Simulation summary

[DFT (r2SCAN)] Sn4Ag3ScSr2 in No. 115: Sc 3d orbital occupancy per atom = 1.7, centroid of the occupied Sc 3d PDOS (E_F = 0) = -1.22 eV, Ag 4d orbital occupancy per atom = 9.8, centroid of the occupied Ag 4d PDOS (E_F = 0) = -4.96 eV, Sn 5s orbital occupancy per atom = 1.6, centroid of the occupied Sn 5s PDOS (E_F = 0) = -7.10 eV
[r²SCAN+U] U2ClF6 in No. 12: F 2p orbital occupancy per atom = 5.5, fluorine 2p band centre (filled states only, valence band top at zero) = -6.13 eV
[DFT (r2SCAN)] BaMg3P4O14 in No. 14: Ba 5p orbital occupancy per atom = 5.9, barium 5p band centre (filled states only, valence band top at zero) = -9.88 eV, P 3p orbital occupancy per atom = 1.1, phosphorus 3p band centre (filled states only, valence band top at zero) = -5.11 eV, O 2p orbital occupancy per atom = 5.1, oxygen 2p band centre (filled states only, valence band top at zero) = -2.71 eV
[DFT (r2SCAN)] Ga2CaBaSi2 in No. 194: Ba 5p orbital occupancy per atom = 5.9, centroid of the occupied Ba 5p PDOS (E_F = 0) = -13.84 eV, Ga 4s orbital occupancy per atom = 1.1, centroid of the occupied Ga 4s PDOS (E_F = 0) = -7.51 eV, Ga 4p orbital occupancy per atom = 2.7, centroid of the occupied Ga 4p PDOS (E_F = 0) = -3.36 eV
[DFT (r2SCAN)] SnIn4Zn in No. 14: Sn 5s orbital occupancy per atom = 1.4, centroid of the occupied Sn 5s PDOS (E_F = 0) = -6.89 eV, Sn 5p orbital occupancy per atom = 2.5, centroid of the occupied Sn 5p PDOS (E_F = 0) = -2.92 eV
[r²SCAN+rVV10] La3SiTe2 in No. 71: Te 5s orbital occupancy per atom = 1.6, centroid of the occupied Te 5s PDOS (E_F = 0) = -11.91 eV, Te 5p orbital occupancy per atom = 4.4, centroid of the occupied Te 5p PDOS (E_F = 0) = -3.65 eV
[DFT (r2SCAN)] Nb2TiGe2 in No. 127: Ti 3d orbital occupancy per atom = 2.8, centroid of the occupied Ti 3d PDOS (E_F = 0) = -1.80 eV, Nb 4d orbital occupancy per atom = 4.5, centroid of the occupied Nb 4d PDOS (E_F = 0) = -2.58 eV, Ge 4s orbital occupancy per atom = 1.2, centroid of the occupied Ge 4s PDOS (E_F = 0) = -9.92 eV
[r²SCAN+rVV10] SnNa2Cl6 in No. 14: Sn 5s orbital occupancy per atom = 1.0, tin 5s band centre (filled states only, valence band top at zero) = -7.49 eV, Sn 5p orbital occupancy per atom = 1.8, Cl 3p orbital occupancy per atom = 5.5, chlorine 3p band centre (filled states only, valence band top at zero) = -1.21 eV
[DFT (r2SCAN)] InPd2La5 in No. 140: In 5s orbital occupancy per atom = 1.2, centroid of the occupied In 5s PDOS (E_F = 0) = -5.39 eV, In 5p orbital occupancy per atom = 2.3, centroid of the occupied In 5p PDOS (E_F = 0) = -1.19 eV
[r²SCAN+rVV10] UPa3Rb4S12 in No. 229: U 5f orbital occupancy per atom = 2.9, uranium 5f band centre (filled states only, valence band top at zero) = -1.04 eV, S 3p orbital occupancy per atom = 4.5, sulfur 3p band centre (filled states only, valence band top at zero) = -1.99 eV
[r²SCAN+rVV10] C2H16N2Na4O16P4Zn in P-1: Zn 3d orbital occupancy per atom = 10, zinc 3d band centre (filled states only, valence band top at zero) = -3.62 eV, C 2p orbital occupancy per atom = 3.2, carbon 2p band centre (filled states only, valence band top at zero) = -4.46 eV, P 3p orbital occupancy per atom = 1.2, phosphorus 3p band centre (filled states only, valence band top at zero) = -4.58 eV
[DFT (r2SCAN)] Ce2Li3NaSe6 in No. 12: Ce 5d orbital occupancy per atom = 2.2, Ce 4f orbital occupancy per atom = 1.0, cerium 4f band centre (filled states only, valence band top at zero) = -0.91 eV, Se 4p orbital occupancy per atom = 4.7, selenium 4p band centre (filled states only, valence band top at zero) = -1.63 eV